Simulation summary

We ran ωB97M-V/SMD//B3LYP-D4 with no outer waters on the displacement of 2 H₂O from aqueous [Sc(H₂O)₇]³⁺ by one H₃SiO₄⁻ anion to form [Sc(H₃SiO₄)(H₂O)₅]²⁺ (ligand, in any protonation state: silicate) (remark: this method missed its lab check; the method's mean absolute error on like measurements is 8.1 log units) and found that its log10 K_assoc at T = 25 °C is 19.6 and its standard-state reaction Gibbs free energy (25 °C) is -111.9 kJ/mol.
When the binding of the C₂H₄NO₂⁻ anion to [Pb(H₂O)₆]²⁺ yielding [Pb(C₂H₄NO₂)(H₂O)₃]⁺ + 3 H₂O in water (ligand, in any protonation state: glycinate) is calculated with PBE0-D3(BJ)/SMD//B3LYP-D4 with 12 explicit outer waters (remark: the same calculation in ωB97M-V/SMD missed its lab check; the method's mean absolute error on like measurements is 2.2 log units), the log10 K_assoc at T = 25 °C is 5.6.